tantalum (Ta) (P42/mnm, tetragonal), bound vacancy–boron pair, the lowest of the inequivalent Ta sites by RPBE on rescaled r2SCAN geometries (remark: not checked against measurements) → log10 of the vacancies per host atom needed to trap half of the B (100 °C) -23.4, log10 of the vacancies per host atom needed to trap half of the B (400 °C) -13.6, log10 of the vacancies per host atom needed to trap half of the B (800 °C) -9.2
a-Ga-Zn-O (cation ratio Ga:Zn = 2:1), Zn atom (bonded to 4 O at 1.87 to 2.10 Å), defect-free, quenched sample 7 by r2SCAN with semicore states (remark: such values missed their lab check; a learned potential made the glass) → quadrupole coupling C_Q of ⁶⁷Zn -25.1 MHz
amorphous In-Ga-Zn oxide (In:Ga:Zn = 2:1:2), Zn atom (bonded to 5 O; to 4 O without the defect; 3.03 Å from the defect) at an O vacancy with one H 3.5 Å away (charge -1; as H on metal; the missing O was bonded to 2 In and 1 Zn; the metals nearest to the vacant site are In at 1.6 Å, Zn at 1.7 Å, Zn at 1.8 Å, In at 3.6 Å and Zn at 4.0 Å) by LAK on r2SCAN geometries (remark: such values missed their lab check; a learned potential made the glass; metals trap two of the electrons, and in HSE06 such forms are almost never as stable as charge +1) → quadrupole coupling C_Q of ⁶⁷Zn 13.3 MHz
hafnium silicate (HfSiO4) (I41/amd, tetragonal), Cu_Si, with the pure elements as reservoirs by HSE06 (remark: not checked against measurements) → formation energy with Fermi level in mid gap 7.92 eV, most stable charge with Fermi level in mid gap -2 e, formation energy with Fermi level at valence band top (charge +1) 10.58 eV, formation energy with Fermi level at valence band top (charge 0) 11.06 eV, formation energy with Fermi level at valence band top (charge -1) 12.31 eV, formation energy with Fermi level at valence band top (charge -2) 15.16 eV
gas-phase dissociative ionization e⁻ + Ti(vinyl)(NMe2)3 → Ti(vinyl)(NMe2)2 + NMe2⁺ (rearranged) + 2 e⁻ by r2SCAN-D4//ωB97X-D3(BJ) (remark: not checked against measurements) → thermochemical threshold energy at 0 K 9.35 eV
Ru_i in amorphous GeO2, charge +1, mean over cells by r2SCAN+rVV10 on r2SCAN geometries (remark: not checked against measurements; a learned potential made the glass; an electronic state is unsure) → barrier to migrate 10 Å from its lowest site 1.96 eV
a-InGaZnO (In:Ga:Zn = 1:3:2), Zn atom (bonded to 4 O; to 5 O without the defect; 3.16 Å from the defect) at an O vacancy with one H 2.5 Å away (charge -1; as H on metal; the missing O was bonded to 2 In, 1 Ga and 1 Zn; the metals nearest to the vacant site are In at 1.8 Å, In at 1.9 Å, Ga at 2.3 Å, Zn at 2.5 Å and Zn at 3.7 Å) by r2SCAN (remark: not checked against measurements; a learned potential made the glass; metals trap two of the electrons, and in HSE06 such forms are almost never as stable as charge +1; without the cell's charged background, about 0.2 eV higher per unit of positive charge; with the core hole its sign may differ) → initial-state Zn 1s binding-energy shift (relative to its element's mean in the defect-free film) -0.48 eV, initial-state Zn 1s binding-energy shift (relative to the same atom without the defect) 0.16 eV
cyclo[CH(SiH2)CHCHCHCH]* → cyclo[CH(SiH)CHCHCHCH]* + H* on the Si-terminated (110) surface of Mo5Si3 by harmonic transition-state theory on rev-vdW-DF2 (remark: this method missed its lab check on barriers) → log10 of the forward rate constant in s⁻¹ (200 °C) 7.7, log10 of the forward rate constant in s⁻¹ (300 °C) 8.7, log10 of the forward rate constant in s⁻¹ (400 °C) 9.3, log10 of the backward rate constant in s⁻¹ (300 °C, per site at unit coverages) 7.9
Sn_6/CH3–Si(111) (one CH3 on each top-layer Si atom), lowest form found, unreacted with the surface by rev-vdW-DF2 (remark: the same calculation in r2SCAN+rVV10 missed its lab check; may include a change of the surface itself) → energy to detach one atom as an isolated adatom 3.19 eV
a Ga vacancy near the interface of amorphous SiO2 on amorphous InGaZnO4, 2.6 Å into the amorphous InGaZnO4 from interface 1 by TASK (remark: one site in one model; the glass itself may hold the carrier; includes a wider rearrangement of the stack; the same calculation in HSE06 missed its lab check) → transition level above valence band of amorphous InGaZnO4 (-1/-3) 0.61 eV
clean (110) face of GeO2 in the tetragonal rutile structure, etch step *GeBr2 + HBr(g) → *GeBr2-Br + H (on 1 O) (HBr splitting its H-Br bond; once the site has reacted with 2 HBr), 1.07 nm² cell by RPBE//r2SCAN+rVV10 (remark: not checked against measurements; sensitive to the slab's thickness) → adsorption energy before reaction (negative if bound) 0.07 eV
amorphous InGaZnO4 with 6.9 OH per nm², reaction OH* + AcOH → OAc* + H2O (surface group's replacement), 1.16 nm² cell by r2SCAN+rVV10 (remark: not checked against measurements; one patch of a glass that a learned potential made) → activation barrier (from the adsorbed state) 0.02 eV, transition-state energy (relative to the separated reactants) -1.40 eV, reverse barrier (from the adsorbed products) 0.01 eV, overall barrier (largest rise from any state to a later one, desorption included) 0.85 eV
RhCl(CO)2* + BH2* → Rh(CO)2* + BH2Cl* on Rh(100) by harmonic transition-state theory on optB88-vdW//rev-vdW-DF2 (remark: the same calculation in rev-vdW-DF2 missed its lab check on barriers; only an estimate, as no saddle converged; further bonds break past the saddle) → log10 of the forward rate constant in s⁻¹ (200 °C, per site at unit coverages) 1.0, log10 of the forward rate constant in s⁻¹ (300 °C, per site at unit coverages) 3.1, log10 of the forward rate constant in s⁻¹ (400 °C, per site at unit coverages) 4.5, log10 of the backward rate constant in s⁻¹ (300 °C, per site at unit coverages) 9.0
near-interface Si dangling bond with three O back-bonds at SiO2/Si-strained Si0.75Ge0.25(001), 3.6 Å into the amorphous SiO2 from interface 2, total charge 0, reaction: Si• + H2O → Si-OH + H by HISS (remark: one path at one site in one model; the bonds that change differ from those named; the released atom ends up bonded, not free; not checked against measurements) → energy of the transition state relative to the neutral dangling bond alone and H2O in the gas 0.46 eV, energy of the final state relative to the neutral dangling bond alone and H2O in the gas -1.71 eV
4H-SiC:Pb (P63mc, [Pb] = 1.3×10²¹ cm⁻³, 2.78% of C sites), periodic array of neutral dopants, site beside 4 Si (hexagonal), at the undoped r2SCAN lattice, site symmetry 3m, no spin-orbit coupling by r2SCAN (remark: not checked against measurements; another form is close in energy, and other methods may prefer it) → shift of the valence band edge on doping (aligned at the host's cores) -0.211 eV, spectral weight kept by the valence band edge 78 %, share of the valence band edge on Pb 1.2 %, shift of the conduction band edge on doping (aligned at the host's cores) -0.063 eV, spectral weight kept by the conduction band edge 89 %, share of the conduction band edge on Pb 5.6 %
gas-phase dissociative electron attachment e⁻ + WCl5(OtBu) → WCl4(OtBu) + Cl⁻ by PBE0-D3(BJ)//ωB97X-D3(BJ) (remark: not checked against measurements) → thermochemical threshold energy at 0 K -1.17 eV
CoSi2(111) with Si–Co–Si trilayer termination and 16.4 O atoms nm⁻² adsorbed on the initially clean surface, reaction H2O(g) → O(surface) + H2(g), 1.10 nm² cell by rev-vdW-DF2//r2SCAN+rVV10 (remark: not checked against measurements; a rebuilt layer, which a real surface needn't reach; the slab may be too thin) → mean reaction energy (from zero up to this coverage) -1.58 eV
gas-phase dissociative ionization e⁻ + AsCl2(NEt2) → AsCl2 + NEt2⁺ (rearranged) + 2 e⁻ by CCSD(T)//ωB97X-D3(BJ) (remark: not checked against measurements) → thermochemical threshold energy at 0 K 7.75 eV
zinc- and hafnium-codoped wurtzite AlN, with 16.7% and 16.7% of cation sites occupied, respectively, (0001) film at -1% biaxial strain, one quasi-random Al32Zn8Hf8N48 cell, lowest unconstrained path found for polarization reversal in 48 formula units by HSE06 on r2SCAN+rVV10 geometries (remark: not checked against measurements) → switching barrier 73.9 meV per formula unit
unsupported monolayer h-BN, one impact of a neutral 25 eV Xe atom, incident along the normal, on a line that passes 0.71 Å from B at the top and 0.73 Å from N at the top, slab at 0 K, at the moment of the greatest force on the projectile by r2SCAN molecular dynamics (remark: one trajectory, not a mean) → force on the projectile 15.9 eV/Å, distance from the projectile to the nearest B atom 1.95 Å, depth of the projectile (below the host's highest atom, negative above it) -1.49 Å, kinetic energy of the projectile 12.42 eV
monoclinic HfO2 (P21/c), La on Hf's site next to Zr on Hf's site, charge 0, spin 1/2, about C1 symmetry, nucleus: Hf with 7 O at 2.00 to 2.29 Å, 2.1 Å from the atom with the most spin by PBEsol on HSE06 geometries → net spin on the atom (in its Voronoi cell) -0.009 electrons
InAl3P4 (P-43m), Nb on Al's site, an ordered alloy by DD-RSH-CAM (remark: less sure for a partly filled d or f shell) → transition level above valence band (+1/0) 1.07 eV, transition level below conduction band (+1/0) 1.48 eV, transition level above valence band (0/-1) 2.40 eV, transition level below conduction band (0/-1) 0.15 eV
one Hf adatom at the triangular-microfaceted B step of the Cu(111) surface by RPBE (remark: the same calculation in r2SCAN+rVV10 missed its lab check on barriers; the adatom is metastable, as it's lower once it enters or rearranges the surface) → hopping barrier on the upper terrace 0.055 eV, hopping barrier along the step's foot 0.197 eV, barrier for descending the step by a hop, from its upper edge 1.026 eV, Ehrlich-Schwoebel barrier by a hop (descent saddle less terrace saddle) 0.970 eV, barrier for descending the step by exchange, from its upper edge 0.046 eV, Ehrlich-Schwoebel barrier by exchange (descent saddle less terrace saddle) -0.009 eV
ligand-exchange pathway from SiF4 + SiCl(CH3)3 to SiClF3 + SiF(CH3)3 in the gas phase by transition-state theory with Eckart tunneling on ωB97M-V//ωB97X-D3(BJ) (remark: not checked against measurements) → log10 of the reaction probability per collision (100 °C, high-pressure limit) -25.9, log10 of the reaction probability per collision (200 °C, high-pressure limit) -21.5, log10 of the reaction probability per collision (300 °C, high-pressure limit) -18.7, log10 of the reaction probability per collision (400 °C, high-pressure limit) -16.6